- amorphous InGaZnO4, Zn atom (neighbours O at 1.88, 1.92, 1.98 and 2.18 Å; nearest metal In at 3.00 Å; 1.92 Å from the defect) at an O vacancy (charge +1; the missing O was bonded to 1 In and 3 Zn; nearest metals Zn at 1.9 Å, Zn at 2.0 Å, In at 2.2 Å, Zn at 2.4 Å and Ga at 3.4 Å): LAK on r2SCAN geometries (remark: not checked against measurements; a learned potential made the glass; it may ionize in a larger cell; the isotropic part lacks core polarization; this form is never the stable one in HSE06) ⁶⁷Zn Fermi contact coupling constant 29.7 MHz, ⁶⁷Zn hyperfine principal value (smallest in magnitude) 27.9 MHz, intermediate-magnitude ⁶⁷Zn A-tensor principal component 28.1 MHz, ⁶⁷Zn hyperfine principal value (largest in magnitude) 33.0 MHz